DFT results

Formula	System	Theory	Remark	Thermochemical threshold E<sub>th</sub>(0 K) [eV]
the gas-phase dissociative ionization e⁻ + CoF2Cl → CoFCl⁺ + F + 2 e⁻	-	ωB97M-V//ωB97X-D3(BJ)	not checked against measurements	13.76
gas-phase dissociative electron attachment e⁻ + Mo(NtBu)2 → Mo(NtBu) + NtBu⁻	-	ωB97M-V//ωB97X-D3(BJ)	not checked against measurements; far from the other functionals; a ground state's spin is unsure	4.27
ionizing collision of an electron with a free WBr₃ molecule producing WBr₂ + Br⁺ + 2e	-	B2GP-PLYP-D3(BJ)//ωB97X-D3(BJ)	not checked against measurements	15.60
electron-impact cracking of GeCl(NH<sub>2</sub>)<sub>3</sub> gas to GeCl(NH<sub>2</sub>)<sub>2</sub>⁺ + NH<sub>2</sub> + 2e⁻	-	CCSD(T)//ωB97X-D3(BJ)	not checked against measurements	10.57
gas-phase ion-pair formation e⁻ + BMe2(SMe) → BMe(SMe)⁺ + CH3⁻ + e⁻	-	B2GP-PLYP-D3(BJ)//ωB97X-D3(BJ)	not checked against measurements	10.60
gas-phase dissociative ionization e⁻ + HfCp2Me2 → HfCp2Me⁺ + CH3 + 2 e⁻	-	ωB97M-V//ωB97X-D3(BJ)	not checked against measurements	8.51
gas-phase dissociative ionization e⁻ + GaH2(OiPr) → GaH(OiPr)⁺ + H + 2 e⁻	-	r2SCAN-D4//ωB97X-D3(BJ)	not checked against measurements	10.12
gas-phase dissociative electron attachment e⁻ + CH2NMe2 → NMe2 + CH2⁻	parent molecule: dimethylaminomethyl radical	r2SCAN-D4//ωB97X-D3(BJ)	not checked against measurements	3.29
gas-phase ion-pair dissociation e⁻ + ZrO(OH)<sub>2</sub> → Zr(OH)<sub>2</sub>⁺ + O⁻ + e⁻	-	CCSD(T)//ωB97X-D3(BJ)	not checked against measurements	12.36
gas-phase dissociative ionization e⁻ + V(O)Me2 → VMe2 + O⁺ + 2 e⁻	-	PBE0-D3(BJ)//ωB97X-D3(BJ)	not checked against measurements	20.06
gas-phase dissociative electron attachment e⁻ + NEt3 → CH3CH2N(CH2CH2)CH2CH3 + H⁻	parent molecule: triethylamine	PBE0-D3(BJ)//ωB97X-D3(BJ)	not checked against measurements	3.53
the gas-phase dissociative ionization e⁻ + GeHMe2Cl → GeHMe2⁺ + Cl + 2 e⁻	-	r2SCAN-D4//ωB97X-D3(BJ)	not checked against measurements	11.17
dissociative attachment of a free electron to HNiPr<sub>2</sub> (gas phase, products (CH<sub>3</sub>)<sub>2</sub>CHNHC(CH<sub>3</sub>)<sub>2</sub>⁻ and H)	parent molecule: diisopropylamine	PBE0-D3(BJ)//ωB97X-D3(BJ)	not checked against measurements	3.86
the gas-phase dissociative ionization e⁻ + CF3C≡CF → CF3CC⁺ (rearranged) + F + 2 e⁻	parent molecule: tetrafluoropropyne	ωB97M-V//ωB97X-D3(BJ)	-	15.59
gas-phase dissociative ionization e⁻ + GeMe3Cl → GeMe2Cl⁺ + CH3 + 2 e⁻	-	B2GP-PLYP-D3(BJ)//ωB97X-D3(BJ)	not checked against measurements	10.26
the gas-phase dissociative ionization e⁻ + TiF4 → TiF3⁺ + F + 2 e⁻	-	r2SCAN-D4//ωB97X-D3(BJ)	not checked against measurements	15.06
gas-phase ion-pair formation e⁻ + Pt(CO)2(SMe2) → Pt(CO)2⁻ + Me2S⁺ + e⁻	-	ωB97M-V//ωB97X-D3(BJ)	not checked against measurements	8.47
gas-phase dissociative ionization e⁻ + IrMeF2 → IrF2⁺ + CH3 + 2 e⁻	-	r2SCAN-D4//ωB97X-D3(BJ)	not checked against measurements	12.90
the gas-phase ion-pair formation e⁻ + ZnEt(tBu) → Zn(tBu)⁺ + C2H5⁻ + e⁻	-	PBE0-D3(BJ)//ωB97X-D3(BJ)	not checked against measurements	9.49
dissociative attachment of a free electron to CrOCl<sub>2</sub> (gas phase, products CrOCl⁻ and Cl)	-	r2SCAN-D4//ωB97X-D3(BJ)	not checked against measurements	2.02
gas-phase negative ion formation via e⁻ + MoO<sub>2</sub> → MoO + O⁻	-	PBE0-D3(BJ)//ωB97X-D3(BJ)	not checked against measurements	4.79
ClO<sub>2</sub> + O⁺ + 2e⁻ channel in the electron ionization of gas-phase ClO<sub>3</sub>	-	r2SCAN-D4//ωB97X-D3(BJ)	not checked against measurements	15.54
reaction SF<sub>5</sub>Cl(g) + e⁻ → SF<sub>5</sub>⁺(g) + Cl(g) + 2e⁻	-	r2SCAN-D4//ωB97X-D3(BJ)	not checked against measurements	12.17
gas-phase dissociative electron attachment e⁻ + RuCp(CO)2 → Ru(CO)2⁻ + Cp	-	PBE0-D3(BJ)//ωB97X-D3(BJ)	not checked against measurements	2.69